DFT results

compound; space group; system; experiment; theory; remark; result
In6GaPAs6; No. 44; -; -; DFT-LDA; -; E_f -0.22 eV per atom
ordered MoVS2.5Se1.5; No. 156; +0.8% strain applied along the [1-100] axis; -; PBE+D3(BJ); -; "a-axis lattice constant 3.211 angstrom; lattice constant c 24.22 angstrom; density 5.331 g cm⁻³; average nearest-neighbor distance 2.402 angstrom; distance from molybdenum to the closest atom in its first coordination shell 2.397 angstrom; largest Mo–ligand distance in the first coordination shell 2.528 angstrom"
ordered Ba0.5Ca0.5HgO2; No. 123; -; -; DFT (PBE); -; N(E) within ~0.2 eV of E_F 0.140 states/eV per atom
W2Mn3Si; No. 194; ferromagnetic; -; AM05; -; net magnetization 0.64 μB/atom
In8TeSeS6; Cm; -; -; DFT (PBE); doubtful: the result may have an error that comes from the set-up or the analysis; effective mass of electrons 0.41 mₑ
AuAg2Bi2; No. 64; -1.2% (100) biaxial strain; -; r2SCAN meta-GGA; doubtful; N(E) within ~0.2 eV of E_F 0.430 states/eV per atom
CuAu-I ordered Ga0.5In0.5As; No. 115; +1% (001) biaxial strain, out-of-plane dimension fixed; -; PET-OMat-S (machine-learned potential); without LO-TO splitting; maximum zone-center phonon frequency (no LO-TO splitting) 223 cm^-1
wurtzite AlN; P63mc; -; longitudinal speed of sound 10127 m/s (wurtzite), transverse speed of sound 6.27 km/s (ceramic, hot pressed, 1% porosity), Debye temperature 1150 K (wurtzite); PBEsol+D3; -; "longitudinal wave speed c_L in a polycrystal 10.48 km s⁻¹; transverse sound velocity v_t of the polycrystalline aggregate 6.019 km s⁻¹; Debye characteristic temperature from elastic data 911.4 K"
Ni2SiAl; No. 123; -; -; DFT-LDA; -; lowest optical phonon frequency at Γ (imaginary shown as negative) 127.1 cm^-1
Nb2ZrCN2; No. 139; -; -; DFT (PBEsol); -; "N(E) within ~0.2 eV of E_F 0.410 states/eV per atom; Drude plasma energy ħω_p averaged over directions 7.375 eV; unscreened plasma energy in the basal plane 8.373 eV; c-axis Drude plasma frequency 4.791 eV; orientationally averaged ρλ figure of merit 7.373 10⁻¹⁶ Ω m²; product of resistivity and electron mean free path in the ab plane 5.945 10⁻¹⁶ Ω m²"
AlB2-type hafnium diboride; -; at a pressure of 8 GPa; -; PBE+SOC; -; N(E) within ~0.2 eV of E_F 0.097 states/eV per atom
Ga4SbAs3; P-43m; -; -; PBEsol+D3(BJ); -; bulk modulus B 70 GPa